Computed values

r²SCAN+rVV10 predicts that AuTaO3 (C2/m, monoclinic) has a volume of 14.5 Å³ per atom.
r2SCAN meta-GGA predicts that the (010) surface of Zr2Se2S (C2/m) has an electron work function of 4.27 eV.
r2SCAN meta-GGA gives SrInAs (Pnma) a magnetization M of 0.00 Bohr magnetons per atom.
r2SCAN meta-GGA gives Sc5SeS5 (C2/m, monoclinic) an equilibrium crystal shape (ECS) elongation of 1.02, a degree of flatness of the equilibrium particle shape of 1.156, a surface area fraction of the dominant form on the equilibrium crystal shape of 37 %, a weighted surface energy of the Wulff shape of 0.58 J/m², a ΔEf (5 nm particle) of -2.019 eV per atom and a sphericity of the equilibrium crystal shape of 0.81.
TASK predicts that KLaTiO4 (P4/nmm, tetragonal) has a TASK-calculated energy separation between the lowest direct gap and the fundamental gap of 0.09 eV.
r²SCAN+rVV10 predicts that La3GaO6 (Cmc2_1, orthorhombic) has a magnetization M of 0.00 Bohr magnetons per atom.
r2SCAN meta-GGA predicts that Ca7CdZr12O32 (Cm, monoclinic) has a heat of formation of -3.48 eV per atom.
r2SCAN meta-GGA gives Ti3CO2(010) surface (Fddd, orthorhombic) (remark: on (010), next to C and Ti) a r2SCAN activation energy for dissociation of adsorbed N2 of 1.79 eV, a N2 dissociation barrier starting from the gas-phase molecule at the r2SCAN level of 1.06 eV, an EFS(N2 dissociation, adjacent fragments, r²SCAN) of -0.98 eV and a r2SCAN TS energy for N2 dissociation relative to the gas-phase molecule and clean surface of 1.062 eV.
r2SCAN meta-GGA gives La2Ir2Si (C2/c, monoclinic) a theoretical density of 10.55 g/cm^3, an E_hull (compound itself excluded from the hull) of 56 meV per atom, an atomization energy per atom of 6.28 eV per atom and a density of states at the Fermi level of 0.59 per eV per atom.
r2SCAN meta-GGA gives W2Al3Ge(100) surface (C2, monoclinic) an electron work function of 4.59 eV.
the RPA on formation and cohesion (on r²SCAN's orbitals) predicts that Gd2Co2Hg (Cmmm, orthorhombic) (remark: from ferromagnetic hcp Co) has a RPA formation energy of -0.28 eV per atom.
HSE06 hybrid DFT predicts that Ag2CdSiSeS3 (Cm, monoclinic) has a computed bandgap energy of 1.87 eV.